First-principles data

Crystal; Space group; Theory; Result
TbNaO2; I41/amd, No. 141; DFT-r2SCAN; "K/μ 1.72; longitudinal sound velocity 5.42 km s⁻¹; shear wave velocity 3.10 km s⁻¹; average sound velocity 3.45 km s⁻¹; Debye temperature 428 K; minimum lattice thermal conductivity 1.1 W/m-K"
Al6ZrSc5; Immm, No. 71; DFT-r2SCAN; "average Sc Bader charge 1.28 e; average Zr Bader charge 0.70 e; average Al Bader charge -1.18 e"
SrAu2Sn2; I4/mmm; DFT-r2SCAN; "reflectance (λ = 450 nm) 41 %; reflectance (λ = 550 nm) 56 %; reflectance (λ = 633 nm) 70 %; reflectance (λ = 650 nm) 72 %"
Au6Cs4Se5; P31m, No. 157; r²SCAN+rVV10; "Cs 5p electron count per atom (filled states) 6.0; centroid of the occupied Cs 5p PDOS (E_VBM = 0) -8.19 eV; Au 5d electron count per atom (filled states) 9.6; centroid of the occupied Au 5d PDOS (E_VBM = 0) -3.01 eV; Se 4p electron count per atom (filled states) 4.8; centroid of the occupied Se 4p PDOS (E_VBM = 0) -2.30 eV"